{"compound": "F diffusion along the Cu(111)/Ru(0001) coincidence interface", "system": "matched at 13:12 surface cells, rotated by 16.1°, Ru strained by -2.7% and -2.7%", "method": "DFT-r2SCAN", "remark": "this method missed its lab check; an idealized interface", "ΔE for moving the solute from its most stable bulk Cu site to the segregation site (negative = downhill) [eV]": -0.52}